Calculated properties

Compound  Space group  System  Method  Integrated spin density summed over all Al sites [electrons]  Integrated spin density summed over all F sites [electrons]  Integrated spin density summed over all O sites [electrons]
α-Al2O3  R-3c  F on O's site next to a vacancy of Al, charge 0, spin 1, about C1 symmetry  r²SCAN on HSE06 geometries  -0.03  0.00  2.02